Simulation summary

When N2 P1 Sn1 Zr4 (P-6m2, no. 187) is calculated with hybrid DFT (HSE06), the density of states within about 0.4 eV of the Fermi energy is 0.318 states/eV per atom.